Simulation summary

Zn$_2$HgS$_2$Te (I-4m2, No. 119) by LMBJ => effective mass of electrons 0.20 mₑ
Sc$_2$CF$_2$ (R-3m, No. 166) by r²SCAN+D3(BJ) => effective mass of electrons 0.68 mₑ
alpha-As2Te3 (C2/m), +2% uniaxial strain along [001] by r²SCAN+D3(BJ) => effective mass of electrons 0.12 mₑ [measured: unstrained As2Te3 (C2/m): electron mass 0.36 m_e (300 K)]
BiY$_2$FeO$_6$ (R3, No. 146) by DFT-PBEsol (remark: not the ground state; doubtful: two programs disagree under PBEsol) => effective mass of electrons 3.02 mₑ
C$_2$H$_5$O$_3$Re (P2$_1$/c, No. 14), 4.5 GPa by SG4 => effective mass of electrons 3.77 mₑ
Ga5N2P2As (C2221) by DFT-PBEsol (remark: doubtful: it relaxed to a cell whose proportions differ from the given one's by over 8%) => effective mass of electrons 0.08 mₑ
thallous oxide (Tl$_2$O) (R-3m, No. 166), +1.5% [11-20] uniaxial strain, lateral dimensions fixed by rev-vdW-DF2 (remark: doubtful) => effective mass of electrons 0.16 mₑ
Cs3SbO4 (Imm2) by mBJ => effective mass of electrons 0.60 mₑ